formula & space group & system & functional & result \\
\hline
YAlGaN$_3$ & Imm2 & in the YScGaN$_3$ lattice & HSE06 & calculated E$_g$ 2.01 eV \\
GaAl$_4$As$_4$Sb & Imm2 & +1.5% isotropic strain within the (001) plane & GFN1-xTB (tight binding) & E$_{strain}$ 2.123 meV per atom; average in-plane stress (tensile positive) 0.955 GPa \\
Co$_3$GaC & Pm$\bar{3}$m & - & BLYP & volume per atom 11.0 Å³ per atom \\
ordered AlP$_{0.2}$Sb$_{0.8}$ & I$\bar{4}$ & at 3 GPa & PET-OMAD-S (machine-learned potential) & bulk modulus B 68 GPa \\
Rh$_2$Cu$_3$ & R$\bar{3}$m & - & PET-OMat-S (machine-learned potential) & bulk modulus B 176 GPa \\
InAl$_2$B$_2$Sb$_4$P & Imm2 & - & MACE-MPA-0 (machine-learned potential) & formation enthalpy 0.10 eV atom⁻¹ \\
NaLaZr$_2$O$_6$ & P4/mmm & in the NaLaTi$_2$O$_6$ lattice & PBEsol & calculated direct gap E$_g$,dir 3.203 eV \\
Ag$_2$InGaTe$_4$ & I$\bar{4}$2m & - & PET-OMAD-S (machine-learned potential) & bulk modulus B 45 GPa \\